compound  space group  functional  D(E) averaged from about 0.4 eV below to about 0.4 eV above EF [states/eV per atom]
NbWMo14  P4/mmm, tetragonal  r²SCAN  0.547